Computed values

[SevenNet-l3i5 (machine-learned potential)] ordered Sc₀.₅In₀.₅N [Pmm2]: incompressibility = 180 GPa